| Formula | Symmetry | System | measured | Method | Result |
|---|---|---|---|---|---|
| hexagonal WPtS₄ | P6̄m2 | - | - | r²SCAN | N(E) within ~0.2 eV of E_F 0.436 states/eV per atom |
| Cs2MnSnTe4 | Fddd | +2.4% uniaxial strain along [010] | - | BLYP | hole effective mass (harmonic mean over directions) 0.314 m0; maximum site-projected spin moment 4.566 μB; elastic strain energy 0.927 meV per atom; longitudinal stress in uniaxial tension (+) or compression (−) 0.259 GPa |
| CuNiO₄ | - | two-dimensional structure | - | r²SCAN | E_vac − E_F 8.01 eV |
| theta-CuGa2 | P4/mmm | +4.5% biaxial strain in the (001) plane, other dimensions held | - | GGA-PBEsol | lowest zone-center optical phonon frequency (negative if imaginary) 83.14 cm-1 |
| Gd2O2Te | I4/mmm | - | - | GGA-PBEsol | lowest zone-center optical phonon frequency (negative if imaginary) 69.81 cm-1 |
| orthorhombic SnO | Pmn2₁ | [001], [100] shear strain component = +0.75% | - | PBE+D3(BJ) | mean NN distance 2.153 Å; distance from oxygen to the closest atom in its first coordination shell 2.153 Å; maximum first-shell O–neighbour separation r_max 2.170 Å |
| Sc2LuAlO6 | P-6m2 | at 6 GPa | - | r²SCAN | lattice parameter a 3.391 Å; unit-cell edge length c 11.62 Å; ρ 5.565 g/cc; mean NN distance 1.987 Å; distance from aluminum to the closest atom in its first coordination shell 1.783 Å; maximum first-shell Al–neighbour separation r_max 1.958 Å |
| h-BN | P6₃/mmc | +1.5% axial strain in the [11̄00] direction | unstrained BN (hexagonal, P63/mmc): band gap = 5.96 eV | r2SCAN+rVV10 | calculated VBM–CBM gap 4.04 eV |